Compound & System & Method & Remark & Difference in vacancy-mediated diffusion activation energy from Ta self-diffusion, taken as barrier difference less vacancy binding energy [eV] \\
\hline
In substituted at the Ta position in non-crystalline TaC & averaged over the different sites & PBEsol on r²SCAN geometries & not checked against measurements; a learned potential made the glass; some hops differ from the host atom's; only 1 site gave a value; sites were chosen for an easy hop of the host's atom & -0.54 \\
Sb on Ta's site in amorphous Ta50N32O18 & mean over sites & PBEsol on r²SCAN geometries & not checked against measurements; a learned potential made the glass; other atoms move most in some hops; some hops differ from the host atom's; only 2 sites gave a value; sites were chosen for an easy hop of the host's atom & -0.58 \\
Zn substituted at the Ta position in non-crystalline Ni$_{50}$Ta$_{50}$ & averaged over the different sites & r2SCAN meta-GGA & this method missed its lab check; a learned potential made the glass; only 2 sites gave a value; sites were chosen for an easy hop of the host's atom & 0.17 \\